Calculated properties

| Compound | Space group | Case | Theory | Remark | Result |
|---|---|---|---|---|---|
| amorphous SiO₂ bearing 4.1 OH groups per square nanometer | - | surface O atom (bonded to H and Si; donating an H bond to O; level with the surface's top heavy atom; one of 2 alike) | HSE06 ΔSCF on r2SCAN+rVV10 geometries | its lab check passed, but had no case like this; one small patch, and a learned potential made the glass; the surface is metastable, as it has a lower form | O 1s XPS binding energy on the vacuum scale with single-line experimental calibration 537.80 eV; O 1s CLS relative to the substrate component -0.37 eV |
| ZnInGaO4 | R3m | interstitial Cr | r2SCAN with HSE06 band edges | a lower state may be missing; an unsure finite-size correction; the guest may have taken a host atom's site; such peaks were too low in GaN | emission peak energy for radiative electron capture in charge state +4 0.77 eV |
| clean (1̄11)-oriented monoclinic HfO₂ surface | - | O atom (bonded to C, and to Hf of the surface; accepting an H bond from O) of intact adsorbed acetylacetone (enol), surface coverage 0.76 nm⁻² | HSE06 ΔSCF on r2SCAN+rVV10 geometries | not checked against measurements; at best metastable, as a reacted form is lower | chemical shift ΔEb of the O 1s photoelectron line against C-bonded O in acetylacetone vapour -0.60 eV |
| clean (111) surface of rhodium | - | surface Rh atom (bonded to 9 Rh, and to C of the adsorbate; 0.1 Å above the adsorbate-free surface's top heavy atom; one of 2 alike) beside intact adsorbed CF2, surface coverage 1.01 nm⁻² | PBEsol ΔSCF on r2SCAN+rVV10 geometries | its lab check passed, but had no case like this | Rh 3d5/2 core-level binding energy relative to EF (calibrated against one experimental peak) 307.03 eV; Rh 3d5/2 CLS relative to the substrate component -0.19 eV |
| bare ruthenium(0001) | - | reaction MoO2Cl2 → MoOCl2* + O* at a full inhibitor layer of butanethiol (bound by BuSH → C4H9S* + ½ H2; 5.7 per nm²), cell footprint 1.57 nm² | rev-vdW-DF2//r2SCAN+rVV10 | not checked against measurements; the inhibitors move aside, over an unknown barrier; the top may be a constrained point on the way into the layer | TS energy relative to separated reactants 1.47 eV; transition-state destabilization by the inhibitor (positive if raised), inhibited minus uninhibited surface at their respective best sites 3.99 eV |
| aqueous conversion of [Fe(C4H5O4)(OH)(H2O)4]⁺ (octahedral, sextet, ligand bound by 1 carboxyl O, protonated at carboxyl O) to [Fe(C4H5O4)(OH)(H2O)3]⁺ (octahedral, sextet, ligand bound by 2 carboxyl O, protonated at carboxyl O) | - | balanced by liquid water; ligand, in any protonation state: succinate | ωB97M-V/SMD//B3LYP-D4 with no outer waters | not checked against measurements | change in standard Gibbs free energy at 25 °C 3.8 kJ mol⁻¹ |
| the Cu vacancy on fcc Cu(100) | - | ideal cut | r²SCAN | this method missed its lab check on pure metals' adatoms | migration activation energy 0.49 eV; activation energy of diffusion, formation plus migration 1.08 eV |
| (2×1) reconstruction of clean Si(001) | - | band of the rock of PH2 bonded to Si (one mode per cell) at the reacting site after the step PH3(g) → PH2* + H* (at the two atoms of one dimer (bare Si and bare Ge)), cell covering 2.4 square nanometres | r2SCAN+rVV10 | the product may have lower forms | harmonic wavenumber 693 cm⁻¹; ω_harm (D in place of H) 509 cm⁻¹ |
| hydroxylated (0001) surface of α-Al₂O₃ with a bridging OH density of 15.3 nm⁻² | - | reaction O-MoCl4* + H2O → O-MoCl3(OH)* + HCl (co-reactant's ligand exchange; following O-H* + MoCl5 → O-MoCl4* + HCl; the grafted Mo is bonded to one O of the surface), cell cross-section 1.37 nm² parallel to the surface | r2SCAN+rVV10 | - | Bader charge of reacting Mo (TS) 2.26 e; Bader charge of reacting Cl (TS) -0.74 e; Bader charge of reacting O (TS) -1.18 e; Bader charge of reacting H (TS) 0.62 e |
| single Nb atom on freestanding 1H-MoS₂ monolayer with one S vacancy in the top S layer | - | adatom arriving from the upper side, at its relaxed position, 80-atom periodic layer | HSE06+rVV10 on r2SCAN+rVV10 geometries | - | E_HOMO − E_vac (atom side) -5.45 eV; energy of the lowest unoccupied state referenced to the atom-side vacuum level -3.99 eV |
| Cu on Ta's site in amorphous Ni50Ta50 | - | mean over sites | RPBE on r2SCAN geometries | not checked against measurements; a learned potential made the glass; only 2 sites gave a value; sites were chosen for an easy hop of the host's atom | binding energy with an adjacent tantalum vacancy, positive when binding is favorable -0.25 eV; vacancy exchange barrier with a neighboring Ta vacancy 0.32 eV |
| tetragonal (P42/nmc) ZrO2 with Al on 6.25% of the cation sites and compensating vacancies on 1.56% of the O sites | - | clamped to the polar phase's (111) plane at -2% biaxial strain, in its own lowest orientation, one quasi-random Zr30Al2O63 cell | r2SCAN+rVV10 | not checked against measurements | shortest cell edge in the pseudocubic setting 5.053 angstrom; intermediate pseudocubic lattice parameter 5.061 angstrom; longest cell edge in the pseudocubic setting 5.211 angstrom |